Simulation summary

B3LYP-D4/C-PCM with no outer waters run on aqueous-phase [Co(C3H4N2)(OH)(H2O)4]2+, octahedral, singlet, ligand bound by 1 ring N, protonated at ring N; ligand, in any protonation state: pyrazole finished: distance from the Co center to the ligand's coordinated ring nitrogen = 1.905 Å, r(Co-OH) = 1.844 Å, shortest bond distance between cobalt and an aqua ligand = 1.928 Å, Co–H2O bond length (max) = 1.983 Å
B3LYP-D4/C-PCM with no outer waters run on aqueous-phase [Co(C2H3N3)(H2O)5]2+, octahedral, quartet, ligand bound by 1 ring N, protonated at ring N; ligand, in any protonation state: 1,2,4-triazole finished: distance from the Co center to the ligand's coordinated ring nitrogen = 2.088 Å, shortest bond distance between cobalt and an aqua ligand = 2.129 Å, Co–H2O bond length (max) = 2.142 Å
B3LYP-D4/C-PCM with no outer waters run on aqueous-phase [Co(C3H4N2)(H2O)5]2+, octahedral, quartet, ligand bound by 1 ring N, protonated at ring N; ligand, in any protonation state: pyrazole finished: distance from the Co center to the ligand's coordinated ring nitrogen = 2.073 Å, shortest bond distance between cobalt and an aqua ligand = 2.123 Å, Co–H2O bond length (max) = 2.161 Å